First-principles data

CsRbHOCl (#1) (+1.5% biaxial strain in the (001) plane) was studied in GW (G0W0@HSE06), where its theoretical smallest direct gap equals 6.082 eV.
Zr<sub>2</sub>S (#194) (-1.5% uniaxial strain along [0001]) was studied in DFT (PBEsol), where its density of states within about 0.2 eV of the Fermi level equals 0.393 states/eV per atom, its energy relative to the unstrained cell equals 2.918 meV/atom and its uniaxial stress, positive in tension equals -3.305 GPa.
Within DFT-LDA, CsBrF2 (P63/mmc) is found to have a volume of 28 Å³/atom.
Na<sub>4</sub>RaP<sub>2</sub> (#166) (-1% uniaxial strain along [1-100]) was studied in HSE06 hybrid DFT, where its mean transverse strain equals 0.247 %.
MoIr (#123) was studied in BLYP, where its density of states within about 0.4 eV of the Fermi level equals 0.641 states/eV per atom.
MgZn<sub>5</sub>CdO<sub>7</sub> (#8) was studied in DFT (PBEsol), where its longitudinal speed of sound in a polycrystal equals 5.727 km/s, its transverse speed of sound in a polycrystal equals 2.556 km/s and its elastic Debye temperature equals 371.9 K.
MnFeZn4 (P4/mmm) was studied in DFT (PBEsol), where its density of states within about 0.2 eV of the Fermi level equals 0.480 states/eV per atom, its spin polarisation near the Fermi level equals -17.37 % and its largest spin moment on one atom equals 2.654 μB.
InGa7Se6S2 (P3m1) (at 1.5 GPa) was studied in PET-OMAD-S+D3(BJ) (machine-learned potential), where its volume equals 22 Å³/atom.
V2Al3Zn3 (C222) was studied in AM05 (remark: doubtful: it includes the strain energy of another functional's geometry), where its energy of mixing from VAl3 and VZn3 in the I4/mmm structure equals -1.485 meV/atom.
Y<sub>3</sub>InS<sub>6</sub> (#146) was studied in SCAN+rVV10, where its volume equals 24 Å³/atom.
TiWTaC<sub>3</sub> (#156) was studied in r2SCAN meta-GGA (remark: without LO-TO splitting), where its highest zone-center phonon equals 666 cm-1.
Within Stillinger-Weber (force field), Cd5HgZn2S8 (P3m1) is found to have a bulk modulus of 72 GPa.
Within r2SCAN meta-GGA, PtCoO2 (R-3m) (+1.5% shear strain between [1-100] and [11-20]) is found to have an electron-phonon coupling constant λ of 0.066 and an electrons' mean free path at 300 K of 65.46 nm.
Within DFT (PBEsol), Ga<sub>2</sub>Al<sub>2</sub>In<sub>3</sub>P<sub>7</sub> (#44) (remark: without LO-TO splitting) is found to have a highest zone-center phonon of 431 cm-1.
Mg<sub>2</sub>CdZnSe<sub>4</sub> (#115) was studied in r2SCAN meta-GGA, where its formation energy equals -1.1 eV/atom.
PtNO<sub>2</sub>F<sub>6</sub> (#65) (at 1.5 GPa) was studied in PBEsol+SOC, where its magnetic moment equals 0.0 μB/atom.
Within r2SCAN meta-GGA, Mo<sub>2</sub>IrNi (#139) is found to have a density of states within about 0.2 eV of the Fermi level of 0.840 states/eV per atom, a mean Fermi velocity of 3.533 10⁵ m/s, a Drude plasma energy (mean over directions) of 5.602 eV, a Drude plasma energy (in the basal plane) of 6.301 eV, a Drude plasma energy (along c) of 3.841 eV and a resistivity times mean free path, ρλ (mean over directions) of 9.060 10⁻¹⁶ Ω m².
Sr2CoZnO2Se2 (P3m1) was studied in BLYP (remark: not the ground state), where its magnetic moment equals 0.4 μB/atom.
RhAlI6 (C2) was studied in DFT-LDA, where its volume equals 32 Å³/atom.
Within DFT (PBEsol), Sr<sub>3</sub>PdAl<sub>3</sub>Ge<sub>2</sub> (#189) (on the lattice of Ca3PdAl3Ge2) is found to have a theoretical band gap of 0.0 eV.
GaSH (#187) was studied in rSCAN, where its volume equals 12 Å³/atom.
ZnPbTe<sub>2</sub> (#115) was studied in SevenNet-l3i5+D3(BJ) (machine-learned potential) (remark: doubtful: the cell and its end members may not have kept one structure), where its energy of mixing from ZnTe and PbTe in the F-43m structure equals 24.35 meV/atom.
Rh<sub>3</sub>As<sub>2</sub> (#164) was studied in HSE06 hybrid DFT (remark: doubtful: the cell is unstable against strain in DFT), where its elastic constant C11 equals 62.27 GPa, its elastic constant C12 equals 406.4 GPa, its elastic constant C13 equals 148.8 GPa, its elastic constant C33 equals 211.3 GPa and its elastic constant C44 equals -203.1 GPa.
Within r2SCAN meta-GGA, Ba3Sr3As2PBr3 (Cm) (+3.6% biaxial strain in the (010) plane, other dimensions held) is found to have an energy relative to the unstrained cell of 17.61 meV/atom and a mean in-plane stress, positive in tension of 2.019 GPa.
Ba2PtH4 (I4/mmm) (on the lattice of Sr2PtH4) was studied in DFT (PBEsol), where its static dielectric constant equals 13.
Ca<sub>2</sub>SeF<sub>2</sub> (#139) was studied in r2SCAN meta-GGA, where its volume equals 17 Å³/atom.
Within r2SCAN meta-GGA, In<sub>4</sub>Ga<sub>3</sub>As<sub>7</sub> (#160) (remark: without LO-TO splitting) is found to have a highest zone-center phonon of 267 cm-1.
Within HSE06 hybrid DFT, InGa3P2Sb2 (P-4m2) (-3% biaxial strain in the (001) plane) is found to have a theoretical smallest direct gap of 0.794 eV, an energy relative to the unstrained cell of 16.20 meV/atom and a mean in-plane stress, positive in tension of -3.475 GPa.
Within r²SCAN+D3(BJ), CsKLi<sub>2</sub>Te<sub>2</sub> (#99) is found to have a static dielectric constant of 8.
Within rev-vdW-DF2, Ti<sub>4</sub>MoAl (#123) (on the lattice of V4MoAl) is found to have a density of states within about 0.2 eV of the Fermi level of 1.145 states/eV per atom.
Within r2SCAN meta-GGA, SrMg<sub>2</sub>AsBi (#156) (on the lattice of CaMg2AsBi) is found to have a theoretical band gap of 1.1 eV.
Zn<sub>3</sub>SbI<sub>3</sub> (#6) was studied in DFT (PBEsol), where its formation energy equals -0.5 eV/atom.